Co at the Σ11 (113)[1-10] symmetric tilt grain boundary in fcc Rh, substituting for Rh, 1.19 solute atoms per nm²; LDA + Landauer transport (remark: the same calculation in r2SCAN missed its lab check on pure metals' clean boundaries; what a magnetic solute adds depends strongly on the functional; may not be converged); RA of the spin-up channel alone 0.455 fΩ m²; AR_↓ 0.423 fΩ m²
Mn at the Σ9 (114)[1-10] symmetric tilt grain boundary in fcc Cu, substituting for Cu, 3.69 solute atoms per nm²; r2SCAN + Landauer transport (remark: this method missed its lab check on pure metals' clean boundaries; a lower structure may exist; what a magnetic solute adds depends strongly on the functional; may not be converged); RA of the spin-up channel alone 0.255 fΩ m²; AR_↓ 0.593 fΩ m²